PBEsol gives the yttrium hafnium zirconium antimonide Y4HfZr3Sb4 (C2/m) a longitudinal sound speed in the polycrystalline material of 4.498 km s⁻¹, a polycrystalline shear wave velocity of 2.481 km s⁻¹ and a θD^el of 284.2 K.

r2SCAN predicts that HfIn5Pt4 intermetallic (C2/m) has a longitudinal sound speed in the polycrystalline material of 3.937 km s⁻¹, a polycrystalline shear wave velocity of 1.958 km s⁻¹ and a θD^el of 240.0 K.

PBEsol predicts that WVSiGe3 (Amm2) has a longitudinal sound speed in the polycrystalline material of 6.282 km s⁻¹, a polycrystalline shear wave velocity of 3.908 km s⁻¹ and a θD^el of 529.4 K.

PBEsol gives PbZnCd2Se2Te2 (Cm) a longitudinal sound speed in the polycrystalline material of 2.933 km s⁻¹, a polycrystalline shear wave velocity of 1.434 km s⁻¹ and a θD^el of 154.1 K.

PET-OMat-S (machine-learned potential) predicts that InGa2BAsP3 (Cm) has a longitudinal sound speed in the polycrystalline material of 5.465 km s⁻¹, a polycrystalline shear wave velocity of 3.137 km s⁻¹ and a θD^el of 380.7 K.

MACE-MPA-0 (machine-learned potential) gives BaSrGa4 intermetallic (F-43m) a longitudinal sound speed in the polycrystalline material of 3.389 km s⁻¹, a polycrystalline shear wave velocity of 2.033 km s⁻¹ and a θD^el of 230.6 K.

PBEsol gives SrCaMg4P2As2 (Cm) a longitudinal sound speed in the polycrystalline material of 5.838 km s⁻¹, a polycrystalline shear wave velocity of 3.545 km s⁻¹ and a θD^el of 411.0 K.

PBEsol predicts that the indium gallium aluminum antimonide InGaAl3Sb5 (Imm2) has a longitudinal sound speed in the polycrystalline material of 4.257 km s⁻¹, a polycrystalline shear wave velocity of 2.383 km s⁻¹ and a θD^el of 253.9 K.

PBEsol predicts that Nb2IrPt5 intermetallic (I4/mmm) has a longitudinal sound speed in the polycrystalline material of 4.923 km s⁻¹, a polycrystalline shear wave velocity of 2.514 km s⁻¹ and a θD^el of 338.0 K.

PBEsol predicts that Ir6Cu3MgZn2 (Cmm2) (remark: doubtful: it relaxed to a cell whose proportions differ from the given one's by over 8%) has a longitudinal sound speed in the polycrystalline material of 4.645 km s⁻¹, a polycrystalline shear wave velocity of 2.532 km s⁻¹ and a θD^el of 352.6 K.

PBEsol predicts that ZnHfN2 (I41/amd) has a longitudinal sound speed in the polycrystalline material of 5.684 km s⁻¹, a polycrystalline shear wave velocity of 3.136 km s⁻¹ and a θD^el of 466.2 K.

PBEsol gives the titanium niobium germanide TiNbGe4 (F222) a longitudinal sound speed in the polycrystalline material of 5.939 km s⁻¹, a polycrystalline shear wave velocity of 3.560 km s⁻¹ and a θD^el of 468.4 K.

SevenNet-l3i5 (machine-learned potential) gives Y3SiC (Pm-3m) a longitudinal sound speed in the polycrystalline material of 5.784 km s⁻¹, a polycrystalline shear wave velocity of 3.334 km s⁻¹ and a θD^el of 388.5 K.

PBEsol gives Ba2Mn2FeCoP4 (C222) a longitudinal sound speed in the polycrystalline material of 5.401 km s⁻¹, a polycrystalline shear wave velocity of 3.137 km s⁻¹ and a θD^el of 400.1 K.

SevenNet-0 (machine-learned potential) gives the indium aluminum gallium nitride In4AlGaN6 (Pm) a longitudinal sound speed in the polycrystalline material of 5.932 km s⁻¹, a polycrystalline shear wave velocity of 3.155 km s⁻¹ and a θD^el of 431.7 K.

PBEsol gives InGaN2 (Cm) a longitudinal sound speed in the polycrystalline material of 6.210 km s⁻¹, a polycrystalline shear wave velocity of 3.347 km s⁻¹ and a θD^el of 469.1 K.

PBEsol gives Al3PAsSb (C2221) a longitudinal sound speed in the polycrystalline material of 5.757 km s⁻¹, a polycrystalline shear wave velocity of 3.221 km s⁻¹ and a θD^el of 370.8 K.

HSEsol predicts that Li2Tl2STeSe2 (P1) has a longitudinal sound speed in the polycrystalline material of 2.984 km s⁻¹, a polycrystalline shear wave velocity of 1.557 km s⁻¹ and a θD^el of 173.2 K.

PBEsol predicts that Ir4CuPd5 (P2/m) has a longitudinal sound speed in the polycrystalline material of 5.048 km s⁻¹, a polycrystalline shear wave velocity of 2.647 km s⁻¹ and a θD^el of 365.2 K.

PBEsol gives TaNbNi intermetallic (Ima2) a longitudinal sound speed in the polycrystalline material of 5.167 km s⁻¹, a polycrystalline shear wave velocity of 2.512 km s⁻¹ and a θD^el of 338.9 K.

HSE06 predicts that the tantalum molybdenum nitride Ta2MoN3 (R32) has a longitudinal sound speed in the polycrystalline material of 7.139 km s⁻¹, a polycrystalline shear wave velocity of 4.117 km s⁻¹ and a θD^el of 623.2 K.

PET-OMAD-S (machine-learned potential) gives B2AsP (Cm) a longitudinal sound speed in the polycrystalline material of 8.595 km s⁻¹, a polycrystalline shear wave velocity of 5.333 km s⁻¹ and a θD^el of 752.7 K.

PBEsol gives the lanthanum yttrium thallium selenide LaY2Tl3Se6 (C2/m) a longitudinal sound speed in the polycrystalline material of 3.331 km s⁻¹, a polycrystalline shear wave velocity of 1.880 km s⁻¹ and a θD^el of 203.2 K.

PBEsol gives InGa3As2SbP (Pm) a longitudinal sound speed in the polycrystalline material of 4.520 km s⁻¹, a polycrystalline shear wave velocity of 2.553 km s⁻¹ and a θD^el of 289.8 K.

PBEsol predicts that the aluminum gallium telluride AlGaTe5 (I-4) has a longitudinal sound speed in the polycrystalline material of 2.911 km s⁻¹, a polycrystalline shear wave velocity of 1.850 km s⁻¹ and a θD^el of 194.2 K.

PBEsol predicts that Si3GeC6 (Cm) has a longitudinal sound speed in the polycrystalline material of 9.700 km s⁻¹, a polycrystalline shear wave velocity of 5.475 km s⁻¹ and a θD^el of 841.0 K.

PET-MAD-S 1.6 (machine-learned potential) gives MgHfRuRh intermetallic (F-43m) a longitudinal sound speed in the polycrystalline material of 4.984 km s⁻¹, a polycrystalline shear wave velocity of 2.797 km s⁻¹ and a θD^el of 369.9 K.

PET-OMat-S (machine-learned potential) gives ScTiMn4 intermetallic (F-43m) a longitudinal sound speed in the polycrystalline material of 5.603 km s⁻¹, a polycrystalline shear wave velocity of 2.127 km s⁻¹ and a θD^el of 303.5 K.

r2SCAN gives B4As3P (Cm) a longitudinal sound speed in the polycrystalline material of 8.547 km s⁻¹, a polycrystalline shear wave velocity of 5.574 km s⁻¹ and a θD^el of 770.5 K.

PBEsol predicts that AlIn3S4Se2 (Cm) has a longitudinal sound speed in the polycrystalline material of 3.080 km s⁻¹, a polycrystalline shear wave velocity of 1.776 km s⁻¹ and a θD^el of 191.8 K.

PBEsol predicts that the indium aluminum nitride InAl4N5 (Imm2) has a longitudinal sound speed in the polycrystalline material of 8.669 km s⁻¹, a polycrystalline shear wave velocity of 4.882 km s⁻¹ and a θD^el of 719.9 K.

MACE-MPA-0 (machine-learned potential) gives TiPdNiIn intermetallic (F-43m) a longitudinal sound speed in the polycrystalline material of 4.354 km s⁻¹, a polycrystalline shear wave velocity of 1.694 km s⁻¹ and a θD^el of 228.3 K.